Calculated properties

Calculations on the (110) AlC2Zr surface (P4/mmm) (9.1-Å-thick slab) with LDA yield a density of states within about 0.2 eV of the Fermi energy of 0.594 states/eV per atom.

With PBEsol, we obtain for the (110) Ru2TaTi surface (P4/mmm) (6.5-Å-thick slab) (remark: doubtful) a density of states within about 0.2 eV of the Fermi energy of 0.769 states/eV per atom.

With r2SCAN, we obtain for the (010) AuNiSn8 surface (C222) (5.7-Å-thick slab) (remark: doubtful: the k-mesh, or the interpolation on it, may be too coarse) a density of states within about 0.2 eV of the Fermi energy of 0.167 states/eV per atom.

With PBEsol, we obtain for the (11-20) Co2NiSi6 surface (P-3m1) (5.7-Å-thick slab) a density of states within about 0.2 eV of the Fermi energy of 0.535 states/eV per atom.

With r2SCAN, we obtain for the (100) B2Co2La surface (I4/mmm) (7.1-Å-thick slab) a density of states within about 0.2 eV of the Fermi energy of 0.669 states/eV per atom.

With WC, we obtain for the (100) ordered PdGe0.5Si0.5 surface (Pmn21) (5.2-Å-thick slab) a density of states within about 0.2 eV of the Fermi energy of 0.362 states/eV per atom.

Calculations on the (11-20) layered LiO2Ti surface (7.2-Å-thick slab) with LDA yield a density of states within about 0.2 eV of the Fermi energy of 0.254 states/eV per atom.

Calculations on HfMoN2 (P-6m2) with PBE yield a density of states within about 0.2 eV of the Fermi energy of 0.282 states/eV per atom and an average v_F of 2.333 10⁵ m/s.

With AM05, we obtain for Al2CuPt (P21) a density of states within about 0.2 eV of the Fermi energy of 0.255 states/eV per atom.

Calculations on the (100) MgPb surface (C2/m) (16.4-Å-thick slab) with LDA (remark: doubtful) yield a density of states within about 0.2 eV of the Fermi energy of 0.413 states/eV per atom.

With WC, we obtain for the (0001) surface of 4H-Ag (P63/mmc) (7.3 Å film) a density of states within about 0.2 eV of the Fermi energy of 0.306 states/eV per atom.

Calculations on CGe2Pb (P-6m2) with PBE yield a density of states within about 0.2 eV of the Fermi energy of 0.141 states/eV per atom.

Calculations on the (010) MoTaW surface (Amm2) (6.8-Å-thick slab) with WC (remark: doubtful) yield a density of states within about 0.2 eV of the Fermi energy of 0.999 states/eV per atom.

Calculations on the (110) MoRe2Ti surface (Fm-3m) (8.8-Å-thick slab) with PBE yield a density of states within about 0.2 eV of the Fermi energy of 0.864 states/eV per atom.

Calculations on CGe3 (P3m1) with optB88-vdW yield a density of states within about 0.2 eV of the Fermi energy of 0.214 states/eV per atom and an average v_F of 4.281 10⁵ m/s.

With PBE, we obtain for Ni3In2Bi2 (C2/m) a density of states within about 0.2 eV of the Fermi energy of 0.524 states/eV per atom, a Hill shear modulus of 26.57 GPa and a polycrystalline Young's modulus (Hill) of 70.16 GPa.